With HSE06 at r2SCAN's lattice, we obtain for C on Al's site next to Si on Al's site in alpha-Al2O3 in R-3c (charge +2, C3 symmetry) an average C–O bond length (3 bonds of the defect C, 80-site supercell, single k-point) of 1.293 Å and an average Si–O bond length (3 bonds of the defect Si, 80-site supercell, single k-point) of 1.772 Å. Calculations on C on Si's site next to a vacancy of O in α-quartz SiO2 in P3221 (charge +2, C1 symmetry) with RPBE at r2SCAN's lattice (remark: further local modes may be missing) yield a mean C–O distance (defect C to 3 O neighbours) of 1.294 Å.